[HSE06 on r²SCAN geometries] a-InZnO (In:Zn = 1:5), Zn atom (bonded to 5 O; to 4 O without the defect; 3.63 Å from the defect) at an O vacancy (charge +2; the missing O was bonded to 4 Zn; nearest metals Zn at 2.1 Å, Zn at 2.4 Å, Zn at 2.5 Å, Zn at 3.1 Å and Zn at 3.2 Å) (remark: such values missed their lab check; a learned potential made the glass; includes a lasting rearrangement of the glass): quadrupole coupling C_Q of ⁶⁷Zn = 19.1 MHz
[LAK on r²SCAN geometries] amorphous Ga-Zn oxide (Ga:Zn = 1:2), Zn atom (neighbours O at 1.89, 1.89, 2.13 and 2.14 Å; nearest metal Zn at 2.73 Å; 3.43 Å from the defect) at an O vacancy (charge +2; the missing O was bonded to 3 Zn; nearest metals Zn at 1.8 Å, Zn at 1.9 Å, Ga at 3.0 Å, Ga at 3.1 Å and Ga at 3.2 Å) (remark: such values missed their lab check; a learned potential made the glass; includes a lasting rearrangement of the glass): quadrupole coupling C_Q of ⁶⁷Zn = -33.4 MHz, field-gradient asymmetry η = 0.66
[LAK on r²SCAN geometries] In-Ga-Zn oxide (amorphous, 1:3:6 metal atomic ratio), Zn atom (bonded to 3 O; to 4 O without the defect; 2.68 Å from the defect) at an O vacancy holding one H (charge -1; as H on metal; the missing O was bonded to 1 Ga and 3 Zn; nearest metals Zn at 1.9 Å, Zn at 2.0 Å, Ga at 2.1 Å, Zn at 2.7 Å and Ga at 2.8 Å) (remark: such values missed their lab check; a learned potential made the glass; metals trap two of the electrons, and in HSE06 such forms are almost never as stable as charge +1): quadrupole coupling C_Q of ⁶⁷Zn = 52.8 MHz
[HSE06 on r²SCAN geometries] a-GaZnO (Ga:Zn = 2:1), Zn atom (neighbours O at 1.89, 1.91 and 1.92 Å; nearest metal Zn at 3.05 Å; 2.2 Å from the defect) at an O vacancy (charge +2; the missing O was bonded to 2 Ga and 1 Zn; nearest metals Zn at 2.2 Å, Ga at 2.7 Å, Ga at 3.3 Å, Ga at 3.5 Å and Zn at 3.5 Å) (remark: such values missed their lab check; a learned potential made the glass): quadrupole coupling C_Q of ⁶⁷Zn = 47.9 MHz, field-gradient asymmetry η = 0.15
[r2SCAN meta-GGA] a-GaZnO (Ga:Zn = 1:5), Zn atom (bonded to 4 O at 1.93 to 1.99 Å) (the higher in coupling of 2 such), defect-free, quenched sample 4 (remark: such values missed their lab check; a learned potential made the glass): quadrupole coupling C_Q of ⁶⁷Zn = 22.1 MHz, field-gradient asymmetry η = 0.30
[r2SCAN meta-GGA] In-Ga-Zn oxide (amorphous, 5:1:3 metal atomic ratio), Zn atom (bonded to 4 O at 1.94 to 2.21 Å), defect-free, quenched sample 6 (remark: such values missed their lab check; a learned potential made the glass; the sign means little, as η is near 1): quadrupole coupling C_Q of ⁶⁷Zn = 26.2 MHz, field-gradient asymmetry η = 0.94
[HSE06 on r²SCAN geometries] a-InZnO (In:Zn = 1:2), Zn atom (bonded to 4 O; 3.36 Å from the defect) at interstitial H (charge -1; as H on metal; nearest metals In at 1.9 Å, Zn at 2.0 Å, In at 2.2 Å, In at 3.2 Å and In at 3.2 Å) (remark: such values missed their lab check; a learned potential made the glass; usually not the lowest form at this charge): quadrupole coupling C_Q of ⁶⁷Zn = -26.6 MHz
[r2SCAN meta-GGA] a-InZnO (In:Zn = 1:1), Zn atom (neighbours O at 1.89, 1.93, 1.99 and 2.07 Å; nearest metal Zn at 2.82 Å; 2.58 Å from the defect) at interstitial H (charge +1; as a hydroxyl; nearest metals Zn at 2.3 Å, Zn at 2.3 Å, Zn at 2.6 Å, Zn at 2.9 Å and In at 3.0 Å) (remark: such values missed their lab check; a learned potential made the glass): quadrupole coupling C_Q of ⁶⁷Zn = 22.7 MHz, field-gradient asymmetry η = 0.86
[HSE06 on r²SCAN geometries] amorphous Ga-Zn oxide (Ga:Zn = 1:1), Zn atom (bonded to 4 O; 3.77 Å from the defect) at an O vacancy (charge +2; the missing O was bonded to 2 Ga and 2 Zn; nearest metals Ga at 1.9 Å, Zn at 2.2 Å, Zn at 2.3 Å, Ga at 3.3 Å and Zn at 3.6 Å) (remark: such values missed their lab check; a learned potential made the glass; includes a lasting rearrangement of the glass): quadrupole coupling C_Q of ⁶⁷Zn = -30.6 MHz
[r2SCAN meta-GGA] In-Ga-Zn oxide (amorphous, 1:1:2 metal atomic ratio), Zn atom (bonded to 4 O; 3.94 Å from the defect) at an O vacancy holding one H (charge +1; as H on metal; the missing O was bonded to 1 Ga and 2 Zn; nearest metals Ga at 1.9 Å, Zn at 1.9 Å, Zn at 2.5 Å, Ga at 3.3 Å and Zn at 3.4 Å) (remark: such values missed their lab check; a learned potential made the glass): quadrupole coupling C_Q of ⁶⁷Zn = -26.5 MHz, field-gradient asymmetry η = 0.50
[r2SCAN meta-GGA] In-Ga-Zn oxide (amorphous, 1:3:2 metal atomic ratio), Zn atom (bonded to 4 O at 1.93 to 2.00 Å), defect-free, quenched sample 6 (remark: such values missed their lab check; a learned potential made the glass): quadrupole coupling C_Q of ⁶⁷Zn = 22.0 MHz, field-gradient asymmetry η = 0.59
[r2SCAN meta-GGA] In-Ga-Zn oxide (amorphous, 2:1:2 metal atomic ratio), Zn atom (bonded to 5 O; to 4 O without the defect; 3.31 Å from the defect) at an O vacancy with one H 3.2 Å away (charge -1; as H on metal; the missing O was bonded to 1 In, 1 Ga and 2 Zn; the metals nearest to the vacant site are Ga at 1.5 Å, In at 1.9 Å, Zn at 2.2 Å, In at 3.0 Å and In at 3.6 Å) (remark: such values missed their lab check; a learned potential made the glass; metals trap two of the electrons, and in HSE06 such forms are almost never as stable as charge +1; the sign means little, as η is near 1): quadrupole coupling C_Q of ⁶⁷Zn = -5.8 MHz, field-gradient asymmetry η = 0.96
[LAK on r²SCAN geometries] amorphous In-Ga-Zn oxide (In:Ga:Zn = 1:1:4), Zn atom (bonded to 4 O; 3.19 Å from the defect) at an O vacancy with one H 2.9 Å away (charge -1; as H on metal; the missing O was bonded to 4 Zn; the metals nearest to the vacant site are Zn at 1.1 Å, Zn at 1.6 Å, Zn at 2.2 Å, Zn at 3.2 Å and Zn at 3.3 Å) (remark: such values missed their lab check; a learned potential made the glass; metals trap two of the electrons, and in HSE06 such forms are almost never as stable as charge +1; includes a lasting rearrangement of the glass): quadrupole coupling C_Q of ⁶⁷Zn = 21.5 MHz
[HSE06 on r²SCAN geometries] a-InZnO (In:Zn = 2:1), Zn atom (bonded to 4 O; to 5 O without the defect; 2.87 Å from the defect) at interstitial H (charge -1; as H on metal; nearest metals In at 1.8 Å, In at 2.0 Å, Zn at 2.9 Å, Zn at 3.1 Å and In at 3.4 Å) (remark: such values missed their lab check; a learned potential made the glass; usually not the lowest form at this charge; the sign means little, as η is near 1): quadrupole coupling C_Q of ⁶⁷Zn = -24.0 MHz
[r2SCAN meta-GGA] a-InZnO (In:Zn = 1:3), Zn atom (bonded to 3 O; to 4 O without the defect; 2.20 Å from the defect) at an O vacancy with one H 2.2 Å away (charge -1; as H on metal; the missing O was bonded to 1 In and 3 Zn; the metals nearest to the vacant site are Zn at 1.6 Å, In at 1.9 Å, Zn at 2.1 Å, Zn at 2.2 Å and Zn at 3.2 Å) (remark: such values missed their lab check; a learned potential made the glass; the structure isn't a minimum in HSE06; it may ionize in a larger cell; metals trap two of the electrons, and in HSE06 such forms are almost never as stable as charge +1): quadrupole coupling C_Q of ⁶⁷Zn = 44.5 MHz, field-gradient asymmetry η = 0.75
[HSE06 on r²SCAN geometries] In-Ga-Zn oxide (amorphous, 1:2:1 metal atomic ratio), Zn atom (bonded to 4 O at 1.93 to 2.04 Å) (the lower in coupling of 2 such), defect-free, quenched sample 5 (remark: such values missed their lab check; a learned potential made the glass): quadrupole coupling C_Q of ⁶⁷Zn = 13.2 MHz